Relaxed structures from a DFT study of a Ge vacancy near the interface of pseudomorphic Si0.5Ge0.5 on Si(001)

They can include metastable forms and reference structures, such as a clean host or a free molecule. Learned potentials proposed many of the starting structures, and made any amorphous part.

A periodic cell (Ge59Si180, charge -1, net moment 1 μB), relaxed in HSE06:
239
Lattice="12.174 0 0 0 12.174 0 0 0 33.1968" pbc="T T T"
Ge 7.911 0.602 0.711
Si 11.581 1.838 0.683
Si 3.043 3.028 0.723
Si 6.679 4.261 0.677
Ge 10.34 5.476 0.688
Ge 1.829 6.676 0.726
Si 5.466 7.97 0.697
Ge 9.116 9.168 0.718
Ge 0.625 10.319 0.711
Si 4.27 11.577 0.736
Ge 0.012 0.039 2.111
Si 3.656 1.225 2.107
Ge 7.247 2.456 2.136
Ge 10.998 3.641 2.133
Si 2.408 4.81 2.11
Ge 6.085 6.107 2.051
Si 1.228 8.505 2.136
Si 4.894 9.766 2.106
Si 8.488 10.967 2.149
Ge 9.777 7.323 2.155
Si 1.853 0.659 3.488
Si 5.434 1.785 3.539
Si 0.636 4.283 3.55
Ge 4.239 5.448 3.477
Si 11.636 7.89 3.536
Ge 3.058 9.157 3.521
Si 6.684 10.364 3.525
Ge 10.328 11.561 3.538
Ge 9.124 3.048 3.558
Ge 7.885 6.734 3.556
Si 0.056 6.104 4.923
Si 3.671 7.272 4.864
Si 7.273 8.574 4.928
Ge 11.008 9.701 4.945
Si 2.44 11.057 4.859
Si 6.053 12.153 4.92
Ge 9.71 1.205 5.029
Ge 1.222 2.443 4.964
Ge 4.863 3.618 4.964
Ge 8.504 4.89 5.004
Ge 1.901 6.715 6.342
Ge 5.435 7.923 6.306
Ge 0.692 10.421 6.35
Si 4.214 11.571 6.278
Si 7.809 0.607 6.35
Si 11.574 1.811 6.4
Si 3.036 3.067 6.394
Si 6.681 4.241 6.385
Ge 10.427 5.499 6.372
Ge 9.121 9.093 6.351
Si 7.236 2.418 7.732
Si 11.012 3.633 7.742
Ge 4.361 9.635 7.714
Si 12.141 0.011 7.798
Ge 3.611 1.191 7.754
Si 2.518 4.89 7.768
Ge 6.11 6.096 7.781
Si 9.887 7.342 7.789
Ge 1.732 8.721 7.79
Ge 8.373 10.933 7.755
Ge 9.126 3.018 9.078
Si 8.009 6.746 9.121
Ge 6.396 10.28 9.138
Si 10.293 11.505 9.134
Si 1.815 0.489 9.199
Si 5.439 1.887 9.152
Ge 0.676 4.226 9.163
Si 4.235 5.601 9.22
Ge 11.827 7.992 9.168
Ge 9.722 1.167 10.542
Si 4.809 3.707 10.52
Ge 8.525 4.888 10.509
Ge 3.527 7.618 10.458
Si 10.945 9.746 10.548
Si 2.463 10.744 10.453
Ge 6.04 0.052 10.569
Si 1.288 2.358 10.56
Si 0.117 6.09 10.569
Ge 7.256 8.495 10.569
Ge 6.661 4.231 11.941
Ge 10.4 5.515 11.913
Si 5.41 7.851 11.938
Si 9.114 9.182 11.921
Ge 0.621 10.369 11.924
Ge 4.152 11.567 11.937
Si 7.908 0.599 11.983
Ge 11.606 1.792 11.955
Si 3.054 3.046 11.953
Si 1.909 6.647 11.958
Si 3.636 1.247 13.34
Ge 9.68 7.344 13.344
Ge 1.205 8.465 13.329
Ge 4.899 9.714 13.327
Si 8.565 10.975 13.337
Si 7.324 2.416 13.351
Ge 10.968 3.661 13.381
Si 2.442 4.846 13.361
Ge 6.037 6.08 13.402
Si 12.169 12.147 13.382
Ge 1.825 0.622 14.746
Si 9.099 3.063 14.747
Si 0.64 4.274 14.749
Si 10.358 11.555 14.743
Ge 5.477 1.822 14.76
Si 4.213 5.436 14.799
Si 7.897 6.659 14.774
Ge 11.53 7.949 14.795
Ge 3.06 9.071 14.776
Ge 6.739 10.373 14.758
Ge 9.723 1.221 16.142
Si 8.512 4.858 16.148
Si 6.088 0 16.185
Ge 1.215 2.47 16.193
Si 4.866 3.659 16.175
Ge 0.002 6.066 16.183
Si 3.651 7.245 16.189
Ge 7.318 8.489 16.184
Si 10.937 9.787 16.183
Ge 2.444 10.944 16.192
Si 6.694 4.263 17.528
Si 7.89 0.603 17.556
Si 11.548 1.831 17.571
Si 3.078 3.053 17.571
Si 10.315 5.449 17.55
Si 1.843 6.693 17.576
Si 5.453 7.888 17.558
Si 9.153 9.14 17.568
Si 0.579 10.354 17.564
Si 4.29 11.567 17.568
Si 12.164 0.005 18.924
Si 3.663 1.217 18.923
Si 7.297 2.44 18.906
Si 10.938 3.648 18.929
Si 2.444 4.867 18.933
Si 6.089 6.076 18.916
Si 9.746 7.295 18.909
Si 1.209 8.524 18.916
Si 4.869 9.727 18.916
Si 8.514 10.957 18.921
Si 1.826 0.61 20.275
Si 5.482 1.831 20.283
Si 9.116 3.04 20.284
Si 0.605 4.257 20.277
Si 4.268 5.476 20.289
Si 7.915 6.696 20.272
Si 11.566 7.901 20.279
Si 3.037 9.136 20.276
Si 6.693 10.338 20.28
Si 10.339 11.568 20.283
Si 9.73 1.216 21.646
Si 1.214 2.433 21.638
Si 4.871 3.652 21.649
Si 8.518 4.872 21.64
Si 0.002 6.081 21.643
Si 3.652 7.308 21.637
Si 7.306 8.517 21.641
Si 10.952 9.734 21.634
Si 2.431 10.959 21.639
Si 6.087 12.171 21.636
Si 7.908 0.604 23.004
Si 11.561 1.826 23
Si 3.04 3.044 23
Si 6.697 4.264 23.006
Si 10.347 5.476 23
Si 1.828 6.696 23
Si 5.477 7.914 22.999
Si 9.13 9.127 23.001
Si 0.603 10.348 22.996
Si 4.259 11.568 22.997
Si 12.169 -0.001 24.359
Si 3.65 1.219 24.359
Si 7.304 2.434 24.362
Si 10.956 3.652 24.362
Si 2.434 4.871 24.361
Si 6.085 6.089 24.364
Si 9.739 7.302 24.362
Si 1.215 8.523 24.358
Si 4.868 9.741 24.357
Si 8.52 10.953 24.362
Si 1.823 0.612 25.717
Si 5.476 1.827 25.719
Si 9.131 3.041 25.723
Si 0.607 4.266 25.722
Si 4.259 5.478 25.722
Si 7.913 6.696 25.723
Si 11.564 7.915 25.722
Si 3.042 9.133 25.716
Si 6.693 10.347 25.72
Si 10.345 11.565 25.723
Si 6.084 0 27.078
Si 9.739 1.217 27.085
Si 1.218 2.44 27.08
Si 4.87 3.652 27.081
Si 8.521 4.867 27.083
Si -0.001 6.091 27.085
Si 3.648 7.307 27.077
Si 7.303 8.522 27.081
Si 10.954 9.741 27.084
Si 2.434 10.96 27.076
Si 7.908 0.61 28.44
Si 11.57 1.828 28.441
Si 3.044 3.048 28.442
Si 6.695 4.258 28.444
Si 10.346 5.479 28.443
Si 1.826 6.703 28.444
Si 5.475 7.91 28.436
Si 9.125 9.135 28.446
Si 0.61 10.354 28.437
Si 4.258 11.568 28.437
Si 0.011 0.004 29.802
Si 3.65 1.22 29.801
Si 7.298 2.43 29.806
Si 10.961 3.653 29.802
Si 2.44 4.878 29.803
Si 6.081 6.086 29.8
Si 9.729 7.304 29.803
Si 1.218 8.534 29.802
Si 4.868 9.738 29.791
Si 8.519 10.965 29.806
Si 1.835 0.607 31.173
Si 5.467 1.829 31.17
Si 9.131 3.04 31.155
Si 0.618 4.259 31.16
Si 4.262 5.486 31.172
Si 7.899 6.698 31.165
Si 11.559 7.921 31.15
Si 3.05 9.137 31.162
Si 6.685 10.353 31.157
Si 10.355 11.579 31.156
Si 9.764 1.231 32.523
Si 1.232 2.437 32.532
Si 4.85 3.653 32.537
Si 8.489 4.853 32.507
Si 0.001 6.094 32.494
Si 3.669 7.322 32.528
Si 7.279 8.528 32.518
Si 10.954 9.75 32.503
Si 2.475 10.962 32.535
Si 6.06 12.168 32.523

A periodic cell (Ge59Si180, charge -2, net moment 2 μB), relaxed in HSE06:
239
Lattice="12.174 0 0 0 12.174 0 0 0 33.1968" pbc="T T T"
Ge 7.912 0.605 0.713
Si 11.586 1.834 0.692
Si 3.044 3.031 0.739
Si 6.678 4.273 0.682
Ge 10.343 5.478 0.69
Ge 1.832 6.678 0.735
Si 5.466 7.974 0.703
Ge 9.118 9.169 0.722
Ge 0.627 10.32 0.719
Si 4.271 11.579 0.743
Ge 0.02 0.038 2.127
Si 3.655 1.223 2.12
Ge 7.25 2.465 2.132
Ge 11 3.641 2.134
Si 2.412 4.818 2.126
Ge 6.077 6.114 2.065
Si 1.232 8.508 2.147
Si 4.894 9.77 2.115
Ge 9.783 7.325 2.158
Si 8.488 10.97 2.151
Si 1.863 0.64 3.516
Si 5.442 1.795 3.538
Ge 4.231 5.475 3.508
Si 11.638 7.89 3.543
Ge 3.059 9.161 3.536
Si 6.687 10.37 3.528
Ge 10.328 11.556 3.543
Ge 9.125 3.052 3.559
Si 0.633 4.284 3.557
Ge 7.889 6.743 3.558
Si 0.057 6.102 4.931
Si 3.658 7.297 4.911
Si 7.27 8.577 4.932
Si 2.457 11.042 4.903
Si 6.064 12.17 4.916
Ge 9.719 1.211 5.027
Ge 1.227 2.443 4.968
Ge 4.859 3.624 4.967
Ge 8.499 4.892 5.004
Ge 11.02 9.705 4.953
Si 7.825 0.613 6.349
Ge 5.435 7.974 6.329
Ge 9.124 9.095 6.345
Si 4.262 11.558 6.291
Si 11.582 1.808 6.403
Si 3.036 3.072 6.402
Si 6.673 4.25 6.387
Ge 10.416 5.499 6.372
Ge 1.863 6.753 6.375
Ge 0.703 10.371 6.38
Ge 3.635 1.191 7.743
Si 7.24 2.424 7.729
Si 11.008 3.631 7.739
Si 0 0.004 7.788
Si 2.494 4.899 7.761
Ge 6.072 6.105 7.773
Si 9.817 7.321 7.794
Ge 4.416 9.68 7.804
Ge 8.442 10.956 7.756
Ge 1.682 8.703 7.928
Ge 9.126 3.018 9.077
Si 7.959 6.735 9.118
Ge 11.729 7.956 9.147
Ge 6.483 10.316 9.105
Si 10.342 11.512 9.133
Si 1.842 0.479 9.184
Si 5.448 1.894 9.153
Ge 0.666 4.221 9.165
Si 4.207 5.609 9.211
Ge 3.51 7.639 10.444
Si 2.481 10.703 10.408
Ge 9.73 1.165 10.538
Si 1.294 2.346 10.548
Si 4.804 3.716 10.511
Ge 8.515 4.888 10.506
Si 10.932 9.727 10.546
Ge 6.067 0.054 10.561
Si 0.085 6.086 10.564
Ge 7.259 8.512 10.561
Ge 11.613 1.786 11.949
Si 3.054 3.043 11.943
Ge 6.655 4.231 11.938
Ge 10.391 5.501 11.917
Si 1.894 6.646 11.938
Si 5.406 7.857 11.919
Si 9.109 9.183 11.926
Ge 0.63 10.35 11.892
Ge 4.157 11.556 11.902
Si 7.916 0.605 11.985
Si 3.642 1.234 13.317
Si 7.326 2.419 13.35
Si 2.436 4.847 13.346
Ge 9.68 7.341 13.341
Ge 1.204 8.46 13.319
Ge 4.899 9.716 13.315
Si 8.562 10.976 13.339
Ge 10.965 3.65 13.381
Ge 6.039 6.089 13.39
Si 0 12.129 13.361
Ge 1.829 0.614 14.727
Si 0.641 4.27 14.742
Si 10.364 11.55 14.734
Ge 5.475 1.817 14.75
Si 9.099 3.06 14.75
Si 4.211 5.438 14.784
Si 7.897 6.657 14.77
Ge 11.531 7.947 14.79
Ge 3.061 9.067 14.764
Ge 6.734 10.375 14.755
Ge 9.725 1.214 16.137
Si 8.513 4.858 16.147
Si 6.086 0 16.183
Ge 1.218 2.463 16.18
Si 4.864 3.659 16.162
Ge 0.004 6.064 16.177
Si 3.651 7.244 16.181
Ge 7.317 8.489 16.179
Si 10.938 9.784 16.179
Ge 2.445 10.94 16.183
Si 6.691 4.261 17.521
Si 10.318 5.448 17.547
Si 7.89 0.599 17.553
Si 11.551 1.827 17.564
Si 3.078 3.05 17.562
Si 1.844 6.692 17.57
Si 5.453 7.886 17.553
Si 9.152 9.138 17.564
Si 0.58 10.352 17.559
Si 4.287 11.565 17.564
Si 12.165 0.003 18.92
Si 3.663 1.216 18.918
Si 7.298 2.439 18.901
Si 10.941 3.645 18.924
Si 2.445 4.865 18.926
Si 6.089 6.074 18.911
Si 9.747 7.295 18.906
Si 1.21 8.522 18.912
Si 4.868 9.725 18.912
Si 8.514 10.955 18.919
Si 1.826 0.61 20.272
Si 5.483 1.83 20.279
Si 9.117 3.038 20.28
Si 0.606 4.256 20.273
Si 4.268 5.474 20.285
Si 7.916 6.695 20.268
Si 11.567 7.9 20.276
Si 3.037 9.134 20.273
Si 6.692 10.336 20.277
Si 10.339 11.567 20.28
Si 9.731 1.216 21.643
Si 1.215 2.433 21.636
Si 4.872 3.65 21.647
Si 8.52 4.871 21.637
Si 0.004 6.08 21.64
Si 3.653 7.307 21.634
Si 7.306 8.515 21.639
Si 10.953 9.733 21.632
Si 2.432 10.959 21.637
Si 6.087 12.17 21.634
Si 7.909 0.604 23.002
Si 11.562 1.826 22.998
Si 3.041 3.043 22.999
Si 6.698 4.263 23.004
Si 10.348 5.476 22.998
Si 1.829 6.695 22.998
Si 5.478 7.913 22.998
Si 9.131 9.127 23
Si 0.604 10.348 22.995
Si 4.259 11.567 22.996
Si 12.17 0 24.359
Si 3.651 1.219 24.359
Si 7.306 2.434 24.362
Si 10.957 3.652 24.362
Si 2.435 4.87 24.361
Si 6.086 6.088 24.363
Si 9.741 7.302 24.361
Si 1.216 8.523 24.357
Si 4.87 9.741 24.356
Si 8.521 10.953 24.362
Si 1.824 0.613 25.718
Si 5.477 1.827 25.72
Si 9.132 3.042 25.723
Si 0.608 4.266 25.722
Si 4.26 5.478 25.723
Si 7.914 6.695 25.723
Si 11.565 7.916 25.723
Si 3.043 9.133 25.716
Si 6.694 10.347 25.721
Si 10.346 11.566 25.723
Si 6.086 0.001 27.08
Si 9.74 1.218 27.087
Si 1.219 2.441 27.081
Si 4.872 3.652 27.083
Si 8.522 4.868 27.085
Si 0 6.092 27.086
Si 3.649 7.307 27.078
Si 7.304 8.522 27.083
Si 10.955 9.742 27.086
Si 2.435 10.961 27.077
Si 7.909 0.611 28.443
Si 11.571 1.83 28.444
Si 3.045 3.049 28.444
Si 6.696 4.259 28.447
Si 10.348 5.48 28.446
Si 1.827 6.704 28.447
Si 5.475 7.911 28.438
Si 9.126 9.136 28.447
Si 0.612 10.355 28.44
Si 4.259 11.569 28.44
Si 0.013 0.007 29.806
Si 3.651 1.222 29.804
Si 7.299 2.432 29.811
Si 10.962 3.654 29.807
Si 2.442 4.879 29.806
Si 6.082 6.087 29.803
Si 9.732 7.307 29.805
Si 1.22 8.535 29.805
Si 4.869 9.739 29.794
Si 8.52 10.966 29.809
Si 1.837 0.61 31.179
Si 5.466 1.832 31.175
Si 9.132 3.042 31.162
Si 0.621 4.26 31.164
Si 4.262 5.487 31.178
Si 7.901 6.701 31.166
Si 11.561 7.923 31.154
Si 3.051 9.139 31.166
Si 6.685 10.354 31.161
Si 10.357 11.58 31.158
Si 9.767 1.23 32.529
Si 1.236 2.44 32.541
Si 4.849 3.655 32.545
Si 8.49 4.859 32.511
Si 0.006 6.096 32.498
Si 3.67 7.325 32.534
Si 7.28 8.529 32.523
Si 10.957 9.752 32.508
Si 2.476 10.964 32.541
Si 6.059 12.171 32.527

A periodic cell (Ge59Si180, charge -2), relaxed in HSE06:
239
Lattice="12.174 0 0 0 12.174 0 0 0 33.1968" pbc="T T T"
Ge 7.929 0.585 0.729
Si 11.588 1.812 0.679
Si 3.053 3.013 0.729
Si 6.681 4.26 0.682
Ge 10.348 5.474 0.694
Ge 1.837 6.666 0.733
Si 5.473 7.963 0.703
Ge 9.127 9.157 0.726
Ge 0.635 10.302 0.718
Si 4.279 11.562 0.747
Ge 0.026 0.022 2.12
Si 3.657 1.205 2.119
Ge 7.255 2.453 2.135
Ge 11.009 3.621 2.113
Si 2.422 4.797 2.112
Ge 6.077 6.101 2.066
Si 4.897 9.751 2.123
Ge 9.808 7.325 2.172
Si 1.242 8.493 2.152
Si 8.521 10.95 2.175
Si 1.867 0.61 3.513
Si 5.442 1.785 3.537
Ge 9.139 3.045 3.546
Si 0.638 4.261 3.53
Ge 4.221 5.481 3.507
Ge 7.9 6.729 3.547
Ge 3.068 9.141 3.549
Si 6.699 10.354 3.53
Si 11.668 7.87 3.57
Ge 10.378 11.509 3.578
Ge 1.227 2.423 4.941
Si 0.148 6.073 4.92
Si 3.56 7.252 4.939
Si 7.296 8.561 4.933
Si 2.398 11.004 4.914
Si 6.067 12.155 4.916
Ge 9.732 1.199 5.005
Ge 4.858 3.623 4.953
Ge 8.532 4.89 4.998
Ge 11.156 9.694 5.033
Si 7.836 0.607 6.331
Ge 10.473 5.512 6.339
Ge 5.426 7.895 6.27
Ge 9.18 9.089 6.329
Si 4.218 11.577 6.255
Si 11.581 1.806 6.385
Si 3.024 3.074 6.377
Si 6.695 4.234 6.359
Ge 1.75 6.96 6.498
Ge 0.873 10.183 6.601
Ge 3.613 1.2 7.731
Si 7.25 2.414 7.711
Si 11.02 3.64 7.716
Si 2.468 4.942 7.657
Ge 4.547 9.682 7.682
Ge 8.461 10.947 7.725
Si 12.164 12.159 7.734
Ge 6.144 6.093 7.755
Si 9.97 7.359 7.779
Ge 2.352 9.064 8.916
Si 5.449 1.867 9.123
Ge 9.137 3.021 9.054
Ge 0.676 4.275 9.13
Si 4.241 5.478 9.117
Si 8.058 6.748 9.089
Ge 6.512 10.31 9.097
Si 10.344 11.527 9.117
Si 1.75 0.633 9.152
Ge 11.937 8.028 9.175
Ge 3.516 7.346 10.438
Ge 6.059 0.045 10.537
Ge 9.715 1.171 10.523
Si 1.251 2.441 10.55
Si 4.809 3.662 10.5
Ge 8.518 4.885 10.485
Ge 7.279 8.498 10.525
Si 10.919 9.741 10.533
Si 2.298 10.955 10.456
Si 0.057 6.092 10.556
Ge 11.583 1.815 11.943
Si 3.039 3.053 11.938
Ge 6.649 4.231 11.912
Ge 10.368 5.507 11.914
Si 5.397 7.888 11.862
Si 9.098 9.193 11.916
Ge 4.144 11.565 11.875
Si 7.9 0.613 11.973
Si 1.834 6.608 11.968
Ge 0.536 10.41 11.951
Si 3.614 1.236 13.302
Si 7.308 2.425 13.339
Ge 6.002 6.096 13.345
Ge 9.662 7.351 13.33
Ge 1.195 8.486 13.299
Ge 4.857 9.718 13.286
Si 8.542 10.986 13.326
Si 12.125 0.009 13.399
Ge 10.94 3.663 13.385
Si 2.428 4.834 13.37
Ge 1.81 0.628 14.733
Ge 5.452 1.821 14.733
Si 9.075 3.066 14.749
Si 0.618 4.271 14.748
Si 7.863 6.67 14.74
Ge 6.706 10.377 14.728
Si 10.322 11.568 14.748
Si 4.203 5.447 14.783
Ge 11.52 7.955 14.772
Ge 3.041 9.071 14.761
Ge 9.694 1.228 16.148
Si 8.482 4.871 16.128
Si 6.061 0.002 16.166
Ge 1.203 2.471 16.188
Si 4.85 3.66 16.154
Ge 12.161 6.075 16.171
Si 3.637 7.25 16.177
Ge 7.291 8.496 16.161
Si 10.921 9.79 16.169
Ge 2.427 10.947 16.178
Si 7.861 0.6 17.549
Si 6.674 4.263 17.515
Si 10.293 5.457 17.531
Si 5.437 7.892 17.549
Si 9.133 9.14 17.548
Si 11.532 1.831 17.564
Si 3.065 3.059 17.562
Si 1.829 6.696 17.565
Si 0.562 10.355 17.552
Si 4.271 11.568 17.558
Si 12.15 0.006 18.916
Si 3.649 1.22 18.913
Si 7.278 2.441 18.897
Si 10.921 3.654 18.914
Si 2.431 4.871 18.925
Si 6.072 6.077 18.905
Si 9.728 7.299 18.896
Si 1.196 8.527 18.907
Si 4.854 9.73 18.908
Si 8.497 10.954 18.909
Si 1.813 0.611 20.267
Si 5.467 1.831 20.277
Si 9.103 3.038 20.273
Si 0.589 4.259 20.265
Si 4.255 5.477 20.283
Si 7.9 6.694 20.262
Si 11.551 7.901 20.268
Si 3.023 9.136 20.269
Si 6.68 10.336 20.273
Si 10.324 11.565 20.273
Si 9.72 1.215 21.636
Si 1.202 2.435 21.629
Si 4.859 3.652 21.644
Si 8.507 4.87 21.631
Si 12.164 6.082 21.634
Si 3.641 7.309 21.632
Si 7.294 8.514 21.634
Si 10.941 9.733 21.626
Si 2.421 10.96 21.633
Si 6.077 12.17 21.63
Si 7.9 0.602 22.998
Si 11.552 1.823 22.993
Si 3.028 3.042 22.995
Si 6.687 4.26 23
Si 10.337 5.473 22.993
Si 1.818 6.694 22.994
Si 5.468 7.911 22.996
Si 9.121 9.123 22.994
Si 0.594 10.345 22.99
Si 4.25 11.565 22.992
Si 3.643 1.217 24.354
Si 7.298 2.431 24.358
Si 10.949 3.649 24.357
Si 2.426 4.868 24.358
Si 6.078 6.085 24.36
Si 9.733 7.298 24.357
Si 1.208 8.521 24.354
Si 4.862 9.739 24.354
Si 8.514 10.95 24.357
Si 12.163 12.171 24.355
Si 1.819 0.607 25.715
Si 5.471 1.823 25.716
Si 9.126 3.036 25.72
Si 0.602 4.26 25.72
Si 4.254 5.473 25.72
Si 7.908 6.689 25.72
Si 11.559 7.909 25.719
Si 3.037 9.128 25.713
Si 6.689 10.342 25.717
Si 10.34 11.56 25.719
Si 9.738 1.212 27.084
Si 1.217 2.434 27.079
Si 4.868 3.647 27.081
Si 8.519 4.861 27.082
Si 12.17 6.086 27.084
Si 3.646 7.302 27.076
Si 7.3 8.516 27.078
Si 10.951 9.735 27.083
Si 2.432 10.955 27.074
Si 6.083 12.17 27.076
Si 7.908 0.603 28.44
Si 11.57 1.82 28.442
Si 3.045 3.04 28.444
Si 6.694 4.251 28.445
Si 10.345 5.471 28.444
Si 1.825 6.696 28.444
Si 5.474 7.904 28.435
Si 9.123 9.126 28.443
Si 0.61 10.346 28.436
Si 4.259 11.561 28.437
Si 3.656 1.211 29.804
Si 7.302 2.423 29.81
Si 10.963 3.644 29.805
Si 2.441 4.87 29.805
Si 6.083 6.079 29.801
Si 9.731 7.297 29.803
Si 1.22 8.527 29.803
Si 4.871 9.731 29.793
Si 8.519 10.955 29.805
Si 0.014 12.17 29.803
Si 1.842 0.596 31.176
Si 5.475 1.817 31.177
Si 9.135 3.032 31.162
Si 0.621 4.249 31.163
Si 4.265 5.477 31.175
Si 7.902 6.69 31.167
Si 11.562 7.912 31.152
Si 3.054 9.128 31.164
Si 6.689 10.343 31.162
Si 10.357 11.564 31.153
Si 9.769 1.213 32.523
Si 1.24 2.426 32.535
Si 4.855 3.642 32.539
Si 8.495 4.85 32.514
Si 0.009 6.087 32.497
Si 3.674 7.314 32.532
Si 7.286 8.52 32.525
Si 10.962 9.741 32.507
Si 2.482 10.951 32.541
Si 6.072 12.156 32.536
